DFT results

## ScNi2Ge(10-16) slab (space group P6_3/mmc), without spin polarization
r2SCAN results
surface formation energy: 1.79 J m⁻²

## Sc6ZrS8 (space group Fm-3m)
phonons alone in r2SCAN, at 300 K results
r2SCAN electron mean free path at 300 K, including any spin-orbit correction: 2.6 nm
phonon contribution to the electrical resistivity at 300 K: 59.10 uOhm cm

## Li3Ti2V3O10 (space group P1)
r2SCAN+U results
cell volume per atom: 10.1 Å³ per atom

## Ba6SnO2 (space group C2/m)
r2SCAN+rVV10 results
remark: the magnetic order is undecided
largest local moment: 0.04 Bohr magnetons
spontaneous magnetization: 0.05 T
magnitude of the spin polarisation P at the Fermi energy: 1 %